{"compound": "4H-SiC", "system": "Vac_Si–C_Si, 4H polytype, charge -3, spin 1/2, on the hexagonal site of Si and the quasi-cubic site of Si, about Cs symmetry, nucleus: C with 4 C at 1.57 to 1.69 Å, part of the defect, 1.57 Å from the atom with the most spin", "method": "r²SCAN on HSE06 geometries", "integrated spin magnetization in the atom's Voronoi volume [electrons]": -0.017}